With PBEsol ΔSCF on r2SCAN+rVV10 geometries, we obtain for a Cl atom (in Cl4Si2; bonded to Si; one of 4 alike) of the adsorbed product of the step O-H* + O-Si(SiCl3)Cl2* → (O)2Si(SiCl3)Cl* + HCl (earlier: Si2Cl6 binds at O-H and loses Cl as HCl; SiCl3 = trichlorosilyl) on amorphous SiO2 with 4.1 OH per nm² (coverage 0.69 per nm²) (remark: its lab check passed, but had no case like this; one small patch, and a learned potential made the glass; the surface is metastable, as it has a lower form; the product may have lower forms) a Cl 2p3/2 core-level binding energy (CLBE, from the surface's pre-adsorption vacuum level, aligned to one measured peak) of 205.67 eV. With r2SCAN ΔSCF on r2SCAN+rVV10 geometries, we obtain for a Cl atom (bonded to Si of the surface) of reacted PCl3 (split into Cl2P (on Si) and Cl (on Si)) on hydrogen-passivated Si(100)-2×1 surface with a single H on every dimer atom (at a coverage of 0.85/nm²) (remark: its lab check passed, but had no case like this; other products may be lower) a Cl 2p3/2 core-level binding energy (CLBE, from the surface's pre-adsorption vacuum level, aligned to one measured peak) of 203.95 eV.